We ran r2SCAN+rVV10 on a 180° domain wall of (100) orientation in Hf₀.₇₅Zr₀.₂₅O₂ in its polar orthorhombic Pca2_1 structure (with the tetragonal pattern kept and the polar layers shifted by half a cell, cations ordered with one Zr in each 12-atom cell) and found that its mean bond length dav of Hf away from the domain wall is 2.144 angstrom, its mean bond length dav of Zr away from the domain wall is 2.159 angstrom, its mean Hf bond length at the domain wall is 2.154 angstrom, its mean Zr bond length at the domain wall is 2.171 angstrom, its avg. Zr bond length, DW migration TS is 2.159 angstrom and its avg. Hf bond length, DW migration TS is 2.138 angstrom.
We ran scalar-relativistic r2SCAN on an isolated system of one neutral gallium atom and one neutral antimony atom (interaction energy as a fraction of the bare internuclear repulsion, lowest state identified) (remark: not checked against measurements) and found that its screening function χ at an internuclear separation of 2.2 Å is -0.000110 and its screening function χ at an internuclear separation of 2.4 Å is -0.000177.